Calculated properties

Q: What does r2SCAN meta-GGA give for ordered Cs₁.₅K₀.₅HfO₃ (Ama2)?
A: The bulk modulus is 48 GPa.

Q: What does r2SCAN meta-GGA give for Mg6GeAsN2 (Fm-3m)?
A: The bulk modulus is 91 GPa.

Task: estimate the r2SCAN+rVV10 result for Bi₃NaSe₅ (C2/m).
Answer: bulk modulus 38 GPa

Task: estimate the DFT (PBEsol) result for Hf5Si3B (P63/mcm).
Answer: bulk modulus 159 GPa

Task: estimate the r2SCAN meta-GGA result for GaPr₄La (P3̄m1).
Answer: bulk modulus 32 GPa

Q: What does r2SCAN meta-GGA give for TiN₂ (titanium dinitride) (I4/mmm)?
A: The bulk modulus is 157 GPa.

Q: What does r2SCAN meta-GGA give for Ca4Sc3N5 (Immm)?
A: The bulk modulus is 73 GPa.

Q: What does r2SCAN+rVV10 give for In3Se4 (R-3m)?
A: The bulk modulus is 41 GPa.

Q: What does r2SCAN+rVV10 give for LiTaCoIn (F-43m)?
A: The bulk modulus is 156 GPa.

Task: estimate the r2SCAN meta-GGA result for Ca₄N₂F (P4/mmm).
Answer: bulk modulus 74 GPa

Q: What does r2SCAN+rVV10 give for Bi₄Sn₄MgY₄Li₃ (P4̄m2)?
A: The bulk modulus is 51 GPa.

Q: What does r2SCAN+rVV10 give for V₂PdS₆ (C2/m)?
A: The bulk modulus is 49 GPa.

Task: estimate the r2SCAN meta-GGA result for TaHfCP (P6₃mc).
Answer: bulk modulus 223 GPa

Q: What does r2SCAN meta-GGA give for FeCaH₃ (Pm3̄m)?
A: The bulk modulus is 103 GPa.

Q: What does DFT (PBEsol) give for Fe3Be2Si3 (P4/mmm)?
A: The bulk modulus is 226 GPa.

When AlN (P63mc) is measured, the bulk modulus is 210 GPa (wurtzite, derived from measured elastic constants).
Task: estimate the r2SCAN meta-GGA result for wurtzite aluminium nitride (P6₃mc).
Answer: bulk modulus 210 GPa